Computed values

amorphous SiO2 with 4.1 OH per nm², band of the antisymmetric Si-Cl stretch of Cl bonded to Si (mixed with the motion of the slab's own bonds; the higher in wavenumber of 2 such; one mode per cell) at the reacting site after the step O-H* + SiCl4 → O-SiCl3* + HCl, 1.5 nm² cell | rev-vdW-DF2 (remark: such values missed their lab check in r2SCAN+rVV10; one small patch, and a learned potential made the glass; the product may have lower forms; less sure, as it couples to atoms that were held) | harmonic wavenumber 611 cm-1
gaseous NFCl2, name: dichlorofluoroamine | ωB97X-D3(BJ) | harmonic wavenumber (mode 1 of 6 in ascending order) 295 cm-1 | harmonic wavenumber (mode 2 of 6 in ascending order) 370 cm-1 | harmonic wavenumber (mode 3 of 6 in ascending order) 459 cm-1 | harmonic wavenumber (mode 4 of 6 in ascending order) 657 cm-1 | harmonic wavenumber (mode 5 of 6 in ascending order) 784 cm-1 | harmonic wavenumber (mode 6 of 6 in ascending order) 931 cm-1
otherwise H-terminated Si(110), band of the bend of SiH bonded to three Si (4 modes per cell) at the reacting site before the step Cl* + H* → HCl(g) (at two bonded surface atoms (Ge-Cl and Ge-H)), in-plane cell area of 1.3 nm² | rev-vdW-DF2 | harmonic wavenumber (intensity-weighted mean) 601 cm-1
corundum (aluminum oxide), Si(Al)-H(i), charge 0, C1 symmetry, local vibrational mode: the 2nd highest of 3, a bend or wag of H across its bond to Si | RPBE at r²SCAN's lattice (remark: the structure may be metastable in r2SCAN) | harmonic wavenumber 1249 cm-1
Ge(100)-(2×1), with one OH and one H on each dimer, and every OH on the same side of the row, loss peak (mostly the O-H stretch of OH bonded to Ge) in the infrared difference spectrum (after less before, reacting groups only, field normal to the surface, 20 cm-1 line width) of the step O-H* + Hf(NEtMe)4 → O-Hf(NEtMe)3* + HNEtMe, 1.3 nm² cell | r²SCAN+rVV10 (remark: the product may have lower forms) | harmonic wavenumber 3760 cm-1
wurtzite GaN [P63mc], Cd on Ga's site next to interstitial H, charge 0, Cs symmetry, local vibrational mode: the 2nd highest of 4, a bend or wag of H across its bond to N | PBEsol at r²SCAN's lattice | harmonic wavenumber 987 cm-1
H-terminated Si0.5Ge0.5(100)-(2×1) (one H per dimer atom), band of the bend of GeH bonded to three Si (2 modes per cell) at the reacting site after the step Si-H* + MoO2Cl2 → Si-MoO2Cl* + HCl, in-plane cell area of 1.2 nm² | DFT-PBEsol (remark: one random arrangement of the alloy; the product may have lower forms) | harmonic wavenumber (intensity-weighted mean) 536 cm-1
monoclinic hafnia, H(i)-N(i), charge +2, C1 symmetry, local vibrational mode: the 3rd highest of 4, a bend or wag of H across its bond to N | RPBE at r²SCAN's lattice (remark: the structure may be metastable in r2SCAN) | harmonic wavenumber 1295 cm-1
InGaZnO4 [P2/m], Si on Ga's site next to Si on Ga's site, Ga and Zn ordered in rows, charge +2, Ci but nearly C2h symmetry, local vibrational mode: the highest of 8 | DFT (r2SCAN) (remark: its lab check passed, but had no case like this) | harmonic wavenumber 941 cm-1 | harmonic wavenumber (³⁰Si in place of ²⁸Si at both of the defect's Si) 929 cm-1
zincblende indium(III) phosphide [F-43m], v(In)-H(i), charge -2, C3v symmetry, local vibrational mode: the 2nd highest of 3, a bend or wag of H across its bond to P, 2-fold degenerate | PBEsol at r²SCAN's lattice | harmonic wavenumber (64-site cell, one k-point) 582 cm-1
cubic diamond (carbon), C(i)-C(i), charge +1, C2h symmetry, local vibrational mode: the 4th highest of 5 found about its light atoms | DFT (r2SCAN) (remark: the defect has a further local mode, which wasn't calculated) | harmonic wavenumber 1591 cm-1 | harmonic wavenumber (¹³C in place of ¹²C at both of the defect's C) 1580 cm-1
(0001) face of beta-Si3N4 carrying 6.0 NH2 sites and 6.0 NH sites per nm², band of the N-H stretch of hydrogen-bonded NH bonded to two Si (the higher in wavenumber of 2 such; one mode per cell) at the reacting site after the step N-H* + SiMe3Cl → N-SiMe2Cl* + CH4, in-plane cell area of 1.5 nm² | DFT-PBEsol (remark: such values missed their lab check in r2SCAN+rVV10; the product may have lower forms) | harmonic wavenumber 3093 cm-1
4H-silicon carbide, N(C)-O(i), 4H polytype, charge +1, Cs symmetry, local vibrational mode: the 2nd highest of 2, in a phonon gap | DFT (r2SCAN) (remark: its lab check passed, but had no case like this) | harmonic wavenumber 720 cm-1 | harmonic wavenumber (¹⁵N in place of ¹⁴N at the defect's N) 708 cm-1
gaseous FeCl2⁻, quartet, anion of: iron dichloride | ωB97X-D3(BJ) | harmonic wavenumber (mode 1 of 4 in ascending order) 100 cm-1 | harmonic wavenumber (mode 2 of 4 in ascending order) 100 cm-1 | harmonic wavenumber (mode 3 of 4 in ascending order) 283 cm-1 | harmonic wavenumber (mode 4 of 4 in ascending order) 400 cm-1
beta-gallium(III) oxide [C2/m], N(O)-H(i), charge 0, at a 3-fold site of O, Cs symmetry, local vibrational mode: the 3rd highest of 3, a bend or wag of H across its bond to N | RPBE at r²SCAN's lattice | harmonic wavenumber 1179 cm-1
AlN(10-10) with 1 ML NH2 atop surface Al and 1 ML H atop surface N (one per site), band of the skeletal bend at N bonded to two C and Hf (mixed with the rock of CH3 bonded to C; antisymmetric Hf-N stretch of N bonded to two C and Hf; one mode per cell) at the reacting site after the step N-H* + Hf(NEtMe)4 → N-Hf(NEtMe)3* + HNEtMe, in-plane cell area of 0.9 nm² | DFT-PBEsol (remark: the product may have lower forms) | harmonic wavenumber 532 cm-1
gaseous AuCl3⁺, doublet, rearranged, cation of: gold trichloride | ωB97X-D3(BJ) | harmonic wavenumber (mode 1 of 6 in ascending order) 61 cm-1 | harmonic wavenumber (mode 2 of 6 in ascending order) 65 cm-1 | harmonic wavenumber (mode 3 of 6 in ascending order) 127 cm-1 | harmonic wavenumber (mode 4 of 6 in ascending order) 274 cm-1 | harmonic wavenumber (mode 5 of 6 in ascending order) 356 cm-1 | harmonic wavenumber (mode 6 of 6 in ascending order) 564 cm-1
gaseous GeF2Cl⁻, singlet, anion of: chlorodifluorogermyl radical | ωB97X-D3(BJ) | harmonic wavenumber (mode 1 of 6 in ascending order) 160 cm-1 | harmonic wavenumber (mode 2 of 6 in ascending order) 186 cm-1 | harmonic wavenumber (mode 3 of 6 in ascending order) 252 cm-1 | harmonic wavenumber (mode 4 of 6 in ascending order) 300 cm-1 | harmonic wavenumber (mode 5 of 6 in ascending order) 555 cm-1 | harmonic wavenumber (mode 6 of 6 in ascending order) 588 cm-1
hydroxylated MgO(111), with 13.1 bridging OH per nm², band of the Hf-O stretch of O bonded to Hf and three Mg (mixed with the skeletal bend at Mg bonded to six O; bend of OH bonded to three Mg; one mode per cell) at the reacting site after the step O-H* + HfCl4 → O-HfCl3* + HCl, 0.9 nm² cell | r²SCAN+rVV10 (remark: such values missed their lab check in r2SCAN+rVV10; the product may have lower forms) | harmonic wavenumber 712 cm-1
gaseous AsF2Cl⁺, doublet, cation of: chlorodifluoroarsine | ωB97X-D3(BJ) | harmonic wavenumber (mode 1 of 6 in ascending order) 183 cm-1 | harmonic wavenumber (mode 2 of 6 in ascending order) 229 cm-1 | harmonic wavenumber (mode 3 of 6 in ascending order) 268 cm-1 | harmonic wavenumber (mode 4 of 6 in ascending order) 472 cm-1 | harmonic wavenumber (mode 5 of 6 in ascending order) 804 cm-1 | harmonic wavenumber (mode 6 of 6 in ascending order) 819 cm-1